Simulation summary

1. Cu1 La2 Ni1 Si4 (space group Amm2), (001)-plane biaxial strain: -2.4%: DFT-r2SCAN longest Cu–X distance (X = first-shell neighbor) 2.451 Å, out-of-plane strain ε⊥ for the (001) orientation 2.099 %
2. NaCdI3 (space group R-3): MACE-MPA-0 (machine-learned potential) (remark: without LO-TO splitting) highest phonon wavenumber at q = 0 (without LO–TO splitting) 124 1/cm